[r2SCAN+rVV10] AlCl₈CsPb₂ (P1̄): electrons per atom (filled shells, Cl 3p) = 5.5, band centre from the valence band top (filled shells, Cl 3p) = -1.79 eV
[DFT (r2SCAN)] Ce₄S₁₂Si₃ (R3c): electrons per atom (filled shells, Ce 5d) = 1.6, electrons per atom (filled shells, Ce 4f) = 1.2, band centre from the valence band top (filled shells, Ce 4f) = -0.28 eV, electrons per atom (filled shells, Si 3p) = 2.1, electrons per atom (filled shells, S 3p) = 4.6, band centre from the valence band top (filled shells, S 3p) = -3.21 eV